{"compound": "gas-phase dissociative electron attachment e⁻ + AlEt → Al⁻ + C2H5", "method": "B2GP-PLYP-D3(BJ)//ωB97X-D3(BJ)", "remark": "not checked against measurements", "thermochemical threshold at 0 K [eV]": 2.40}
{"compound": "reaction RuH2(PF3)4(g) + 4 O3(g) → Ru(s) + 4 POF3(g) + H2(g) + 4 O2(g)", "method": "optB88-vdW//rev-vdW-DF2", "remark": "this method missed its lab check, putting depositions too far uphill", "reaction energy (electronic) [eV]": -14.40, "reaction free energy at 200 °C with each gas at 1 bar [eV]": -16.92, "reaction free energy at 300 °C with each gas at 1 bar [eV]": -17.44, "reaction free energy at 400 °C with each gas at 1 bar [eV]": -17.94}
{"compound": "antipolar orthorhombic HfO₂ (space group Pbca) in which lanthanum substitutes for 6.25% of the cations and fluorine for 3.12% of the anions", "system": "stress-free, one quasi-random Hf30La2O62F2 cell", "method": "HSE06 on r²SCAN+rVV10 geometries", "remark": "not checked against measurements", "HOMO energy relative to the polar Pca2_1 phase, anion-aligned [eV]": -0.01, "anion-aligned conduction band edge, with the polar Pca21 phase's conduction band edge as zero [eV]": -0.20}
{"compound": "amorphous mixed oxide of indium, gallium and zinc in the atomic proportions 3:1:2", "system": "O atom (bonded to 4 In; 3.46 Å from the defect) at an O vacancy (charge +2; the missing O was bonded to 3 In; nearest metals In at 2.1 Å, In at 2.2 Å, In at 2.6 Å, In at 2.7 Å and Zn at 3.6 Å)", "method": "r2SCAN", "remark": "such values missed their lab check; a learned potential made the glass", "¹⁷O quadrupole coupling constant (C_Q) [MHz]": 4.05, "quadrupolar asymmetry": 0.43}
{"compound": "amorphous Ga₂O₃", "system": "Ga atom (bonded to 4 O; 2.69 Å from the defect) at an O vacancy (charge +2; the missing O was bonded to 3 Ga; nearest metals Ga at 2.1 Å, Ga at 2.1 Å, Ga at 2.3 Å, Ga at 2.7 Å and Ga at 3.1 Å)", "method": "r2SCAN", "remark": "such values missed their lab check; a learned potential made the glass", "quadrupole interaction constant C_Q of the ⁷¹Ga nucleus [MHz]": 14.6, "quadrupolar asymmetry": 0.36}
{"compound": "the product complex of the gas-phase ligand exchange Al(C2H5)3 + Al(CH3)3 → Al(C2H5)2(CH3) + Al(C2H5)(CH3)2", "system": "singlet", "method": "r²SCAN-D4//ωB97X-D3(BJ)", "remark": "not checked against measurements", "enthalpy relative to the separated reactants at 298 K [kJ mol⁻¹]": -99.6}
{"compound": "gas-phase dissociative ionization e⁻ + 4-NCC6H4NH2 → C7H4N (SMILES N#Cc1cc[c]cc1) + NH2⁺ + 2 e⁻", "system": "parent molecule: 4-aminobenzonitrile", "method": "PBE0-D3(BJ)//ωB97X-D3(BJ)", "thermochemical threshold at 0 K [eV]": 15.62}
{"compound": "reaction IrCl(CO)3(g) + 1/2 SiH4(g) → Ir(s) + 1/2 SiCl2(g) + 3 CO(g) + H2(g)", "method": "ωB97M-V with measured sublimation enthalpies", "remark": "this method missed its lab check", "reaction enthalpy at 298 K [eV]": 0.97}
{"compound": "the gas-phase reaction WCl(NMe2)5 → WCl(NMe2)4 + NMe2", "method": "a collision-limit estimate on r²SCAN-D4//PBE0-D3(BJ)", "remark": "not checked against measurements", "common logarithm of an upper bound on the high-pressure-limit rate constant in s⁻¹ at 200 °C": -0.4, "common logarithm of an upper bound on the high-pressure-limit rate constant in s⁻¹ at 300 °C": 3.3, "common logarithm of an upper bound on the high-pressure-limit rate constant in s⁻¹ at 400 °C": 5.9}
{"compound": "N on O's site in amorphous In-Ga oxide (In:Ga = 1:1)", "system": "at an O site originally bonded to Ga at 1.88 Å, Ga at 1.93 Å, In at 2.17 Å", "method": "HISS", "remark": "a learned potential made the glass; not checked against measurements, and a related check on crystals missed; a single hole may be bound too weakly; one site in one model", "U_eff [eV]": -0.27}
{"compound": "free-standing (010) slab of monoclinic (P21/c) ZrO₂ with 12 cation layers", "system": "bare", "method": "PBEsol on r²SCAN+rVV10 geometries", "remark": "not checked against measurements", "E_surf (mean of both faces) [J/m2]": 1.35, "ΔE_tot w.r.t. the bulk P21/c phase [meV per cation]": 188.2, "magnitude of the vacuum potential step across the slab [eV]": 0.00}
{"compound": "α-cristobalite SiO₂(101) surface with 4.9 single silanol groups per nm²", "system": "C atom (in C7H12NZr; bonded to 3 H and N; one of 2 alike) of the adsorbed product of the step O-Zr(C5H5)(NMe2)2* → O-ZrH(C5H5)(NMe2)* + MeN=CH2 (earlier: ZrCp(NMe2)3 binds at O-H and loses NMe2 as HNMe2), coverage 0.61 per nm²", "method": "r²SCAN+rVV10", "remark": "the product may have lower forms", "distance from C to its nearest bonded H neighbour [Å]": 1.09, "largest bond length d(C–H) [Å]": 1.10, "bond length d(C-N) [Å]": 1.46, "vertical offset Δz from the highest non-H atom of the pre-adsorption surface [Å]": 2.1}
{"compound": "wurtzite ZnO doped with 50% Mg on the cation sites", "system": "(0001) film at -3% biaxial strain, one quasi-random Zn24Mg24O48 cell", "method": "PBEsol", "remark": "not checked against measurements", "ε_⊥^S (static, E ⊥ c)": 7.02, "static relative permittivity ε_r along c at constant strain": 7.68}
{"compound": "gaseous MoCl(CO)", "system": "name: carbonylchloromolybdenum", "method": "ωB97M-V//ωB97X-D3(BJ)", "contribution of molybdenum 4d atomic orbitals to the molecular orbital holding the excess electron in the relaxed anion [%]": 46, "contribution of carbon 2p atomic orbitals to the molecular orbital holding the excess electron in the relaxed anion [%]": 29, "contribution of oxygen 2p atomic orbitals to the molecular orbital holding the excess electron in the relaxed anion [%]": 19, "rms radius of the anion orbital holding the extra electron after geometry relaxation [Å]": 1.7}
{"compound": "aqueous reaction in which water splits the P-O bond of PO(OH)₂-OPO(OH)₂ (a molecular model of phosphosilicate glass)", "system": "3 further explicit waters, in pure water, an alternative to the lowest path found, dissociative path", "method": "DLPNO-CCSD(T)/CBS//B3LYP-D4 plus ωB97M-V/SMD solvation", "remark": "this method missed its lab check; rough, as a constrained structure stands in for a saddle", "ΔG‡ at 25 °C (maximum rise in G from the reactants or any prior minimum) [kJ mol⁻¹]": 127.0}
{"compound": "a-Si₃N₄ with 4.3 NH₂/nm² and 4.3 NH/nm²", "system": "MoO2Cl2 adsorbed on a full inhibitor layer of pivalic acid (bound by tBuCOOH + NH2* → C5H9O2* + NH3; 3.4 per nm²), less one molecule per cell,, 1.16 nm² cell", "method": "optB88-vdW//r²SCAN+rVV10", "remark": "not checked against measurements; one patch of a glass that a learned potential made; the slab has a lower form", "molecular adsorption energy (negative if bound) [eV]": -1.11}
{"compound": "monolayer MoS2, after replacing 8.6 S per nm² by O", "system": "1.40 nm² cell", "method": "HSE06//r²SCAN+rVV10", "shift of the vacuum level from the unmodified surface, relative to the potential deep in the slab [eV]": 1.17}
{"compound": "one added water molecule (whole or as two hydroxyls) in amorphous Ga-Zn oxide (Ga:Zn = 1:5)", "system": "Fermi level at the conduction band minimum, against water vapour", "method": "DD-PBE0", "remark": "a learned potential made the glass; not checked against measurements, and a related check on crystals missed; without dispersion", "standard deviation over sites beside voids of the formation energy (charge 0, as two hydroxyls) [eV]": 0.34, "standard deviation over sites beside voids of the formation energy (charge 0, as a whole molecule) [eV]": 0.28}
{"compound": "amorphous In-Ga-Zn oxide (In:Ga:Zn = 3:2:1)", "system": "In atom (bonded to 5 O; to 6 O without the defect; 2.85 Å from the defect) at interstitial H (charge +1; as a hydroxyl; nearest metals Zn at 2.4 Å, Ga at 2.5 Å, In at 2.6 Å, In at 2.9 Å and Ga at 3.0 Å)", "method": "r2SCAN", "remark": "such values missed their lab check, which had only other elements; a learned potential made the glass", "¹¹⁵In quadrupolar coupling constant C_Q [MHz]": 190, "quadrupolar asymmetry": 0.36}
{"compound": "the gas-phase dissociation SeH(OMe) → SeH + OCH3", "method": "ωB97M-V//ωB97X-D3(BJ)", "remark": "not checked against measurements", "D_0 [eV]": 2.06}
{"compound": "amorphous In-Ga-O with In:Ga = 3:1", "system": "In atom (bonded to 5 O; to 6 O without the defect; 2.45 Å from the defect) at an O vacancy (charge +2; the missing O was bonded to 2 In and 1 Ga; nearest metals In at 2.4 Å, In at 2.5 Å, Ga at 3.0 Å, In at 3.2 Å and Ga at 3.4 Å)", "method": "HSE06 on r²SCAN geometries", "remark": "such values missed their lab check, which had only other elements; a learned potential made the glass", "¹¹⁵In quadrupolar coupling constant C_Q [MHz]": 251}
{"compound": "fcc Cu Σ5(210)[001] STGB (Pb on a host site at the boundary)", "system": "one Pb atom per 0.14 nm² of boundary, pulled along its normal at 0 K with the lateral lattice held, 30-site bicrystal 3.6 Å across at its narrowest with boundaries 12 Å apart", "method": "r2SCAN", "remark": "not checked against measurements", "ideal tensile strength change Δσ_max/σ_max(clean GB) [%]": -52.3}
{"compound": "amorphous Al₂O₃ on an amorphous InGaZn₄O₇ substrate", "system": "Ga atom (bonded to 5 O at 1.79 to 2.21 Å; 1.0 Å into the amorphous InGaZn4O7 from the interface) in a stack", "method": "PBEsol ΔSCF on HSE06 geometries", "remark": "atoms' shifts narrowly missed their lab check; one small model of the interface", "Ga 2p XPS peak shift towards higher binding energy from the average position inside the amorphous InGaZn₄O₇ [eV]": -0.14, "initial-state shift ΔE_B of the Ga 2p level relative to its mean in the interior of the amorphous InGaZn₄O₇ [eV]": -0.31, "Ga 2p final-state shift vs. the mean BE inside the a-InGaZn₄O₇ layer [eV]": 0.17}
{"compound": "zirconium trialuminide", "space_group": "I4/mmm", "system": "aluminum-on-zirconium antisite (Al_Zr), D023 structure", "method": "RPBE + dilute-defect thermodynamics with r²SCAN vibrations", "remark": "not checked against measurements", "log10 of the equilibrium defect concentration per lattice site at 400 °C in the stoichiometric crystal": -12.5, "log₁₀ of the thermal-equilibrium defect concentration per lattice site at 400 °C for an 0.2 at.% Al excess": -2.9, "log₁₀ of the thermal-equilibrium defect concentration per lattice site at 400 °C for an 0.2 at.% Zr excess": -20.2}
{"compound": "AbC/AcB structure of antiparallel (AP) bilayer ZrSe₂", "system": "sites lettered from the bottom, anions in capitals, in an applied vertical field D/ε0, positive upward, atoms held fixed, steps are vacuum above minus below, without the applied field's own drop", "method": "LDA", "remark": "not checked against measurements; rough where the gap nearly closes", "potential step at an applied field of -2 V/nm [mV]": -2046.0, "potential step at an applied field of -1 V/nm [mV]": -943.4, "potential step at an applied field of -0.4 V/nm [mV]": -303.1, "potential step at an applied field of 0 V/nm [mV]": 120.9, "potential step at an applied field of 0.4 V/nm [mV]": 545.0, "potential step at an applied field of 1 V/nm [mV]": 1181.1}
{"compound": "Si–H bond scission by HF(aq) in the SiH₂(GeH₃)–H cluster model of SiGe", "system": "3 further explicit waters, etchant at 1 mol/L, associative path", "method": "PBE0-D3(BJ)/SMD//B3LYP-D4", "remark": "this method missed its lab check; the change with temperature is unreliable", "log₁₀(k_TST/s⁻¹) per bond (80 °C, [etchant] = 1 M)": 0.3}
{"compound": "one added water molecule (whole or as two hydroxyls) in amorphous In-Ga oxide (In:Ga = 1:2)", "system": "at a site beside a void where it rests at charge 0 as two hydroxyls, with O bonded to In at 2.12 Å, In at 2.17 Å, and O bonded to Ga at 1.93 Å, In at 2.19 Å", "method": "HISS", "remark": "a learned potential made the glass; not checked against measurements, and a related check on crystals missed; one site in one model", "energy of two hydroxyls relative to the intact molecule [eV]": -0.38}
{"compound": "one Zn atom on free-standing graphene with a single C vacancy", "system": "where it lands", "method": "r²SCAN+rVV10", "remark": "this method missed its lab check", "vertical distance from the sheet midplane [Å]": 1.20}
{"compound": "AlN(101̄0) with all Al on-top sites singly occupied by NH₂ and all N on-top sites by H", "system": "band of the antisymmetric N-H stretch of weakly hydrogen-bonded NH2 bonded to Al (4 modes per cell) at the reacting site after the step N-H* + MoO2Cl2 → N-MoO2Cl* + HCl, 0.9 nm² cell", "method": "r²SCAN+rVV10", "remark": "the product may have lower forms", "minimum harmonic wavenumber among the band's modes [cm-1]": 3517, "maximum harmonic wavenumber among the band's modes [cm-1]": 3559, "harmonic vibrational frequency for an electric field normal to the surface [cm-1]": 3523, "harmonic vibrational wavenumber for polarisation in the surface plane [cm-1]": 3530}
{"compound": "aqueous oxidation of the Si-Si bond of SiH(GeH3)2-SiH3 (a cluster model of SiGe) by HO2⁻", "system": "3 further explicit waters, etchant at 1 mol/L, multistep oxidation", "method": "LC-ωPBE-D3(BJ)/SMD//B3LYP-D4", "remark": "this method missed its lab check", "ΔG of the reactant complex vs. separated reactants (25 °C) [kJ mol⁻¹]": 30.9, "Gibbs free energy of the first transition state (Si-O bond formation) relative to the separated reactants at 25 °C [kJ mol⁻¹]": 41.3, "Gibbs energy change on forming the intermediate (bond not yet broken) from the isolated reactants at 25 °C [kJ mol⁻¹]": 26.3, "ΔG‡ of TS2 measured from the separated reactants at 25 °C (Si–O formation with Si–Si and O–O scission) [kJ mol⁻¹]": 83.3, "free energy of the product complex with respect to the isolated reactants at 25 °C [kJ mol⁻¹]": -471.6}
{"compound": "additional Sb atom in carbon-doped oxide (SiCOH) with one methyl per Si atom", "system": "charge 0, mean over cells' lowest sites", "method": "DD-PBE0 on r²SCAN geometries", "remark": "not checked against measurements; the glass is a bond-switching model", "solution energy relative to a free antimony atom [eV]": -0.11}
{"compound": "self-trapped holes (a peroxide at charge +2) in amorphous In-Ga-Zn oxide (In:Ga:Zn = 5:1:6)", "system": "on atoms within a few Å of an O site at the top of the valence band, originally bonded to Zn at 1.96 Å, Zn at 1.98 Å, Zn at 2.00 Å, In at 2.15 Å", "method": "HSE06", "remark": "a learned potential made the glass; not checked against measurements, and a related check on crystals missed; a single hole may be bound too weakly; one site in one model; includes a lasting rearrangement of the glass; a lower form of another sort isn't counted", "U_eff [eV]": -1.22}